Pbcn Hf0.5Zr0.5O2 (111) slab in vacuum (2 cation layers), orientation given in the axes of a 4.9 × 5.7 × 5.2 Å cell, Hf planes alternating with Zr planes, both faces clean
functional: r2SCAN+rVV10
remark: not checked against measurements; it may have no barrier to the lower form; only metastable
d_1,2 (cation layers numbered from the higher-E_vac surface): 2.974 Å

C diffusion along the Σ19 (331)[1-10] symmetric tilt grain boundary in fcc Cu
functional: RPBE
remark: the same calculation in r2SCAN missed its lab check
energy of substitutional C relative to the lowest-energy C configuration there: 1.00 eV
excess energy of C on an interstitial site over the most favorable C configuration there: 0.00 eV

L10 TiAl(101) / 7.2 F atoms per nm² / L10 TiAl(101) junction, bottom-to-top order, close-packed directions parallel, both leads aligned
functional: r2SCAN meta-GGA
remark: an idealized interface; a lower electronic state may exist
shortest F–Al interatomic distance: 1.93 Å
shortest F–Ti interatomic distance: 1.94 Å

hydroxylated rutile-SnO2(110) carrying 4.7 terminal OH nm⁻² and 4.7 bridging OH nm⁻², reaction O-H* + Sn(iPr)(NMe2)3 → O-Sn(iPr)(NMe2)2* + HNMe2 (first ligand exchange), in-plane supercell area 1.29 nm²
functional: rev-vdW-DF2//r2SCAN+rVV10
remark: not checked against measurements; other bonds change too; sensitive to the slab's thickness
energy of the separated products relative to the separated reactants: -1.00 eV
reaction energy excluding product desorption (separated reactants to adsorbed products): -1.49 eV
desorption energy of the gaseous product: 0.49 eV

α-As2Te3, erbium on the arsenic site (Er_{As}), at the 4i position with 6 Te nearest neighbours at 2.87 Å on average
functional: DD-RSH-CAM
remark: this charge state isn't settled
nearest-neighbor Er-Te distance (charge state 0): 3.00 Å
off-center displacement of Er (charge state 0): 0.15 Å

α-cristobalite SiO2(101) with 4.9 single silanols per nm², band of the O-H stretch of weakly hydrogen-bonded OH bonded to Hf (one mode per cell) at the reacting site before the step O-Hf(C5H5)(OH)2* + H2O → O-Hf(OH)3* + CpH (earlier: HfCp(NMe2)3 binds at O-H and loses NMe2 as HNMe2, then H2O replaces the grafted group's NMe2 with OH, releasing HNMe2 (twice)), 1.6 nm² cell
functional: DFT (PBEsol)
remark: not checked against measurements; rough, from few k-points
in-plane infrared intensity I_x + I_y per cell: 460 km/mol

SiO2 on strain-free, (001)-oriented Si0.75Ge0.25, Ge atom (bonded to 3 Si at 2.38 to 2.48 Å; 0.0 Å from the defect's centre; 0.4 Å into the Si0.75Ge0.25 from the interface) at a Ge dangling bond (backed by three Si) (charge -1; 0.4 Å into the Si0.75Ge0.25 from the interface) in a stack
functional: HSE06 hybrid DFT
remark: one small model of the interface; the alloy is an ordered stand-in
ground-state IAO charge of Ge: -0.33 e

atomic H adsorbed on Ni-terminated δ-Ni2Si(100) (axes b < a < c) precovered with 7.6 CH3 per nm², 1.05 nm² cell
functional: rev-vdW-DF2
remark: the search may have missed a lower arrangement of the layer
Bader charge on the adsorbate (net): -0.22 e
change in surface work function after adsorption: -0.01 eV
highest harmonic vibrational frequency of the adsorbate: 1355 cm^-1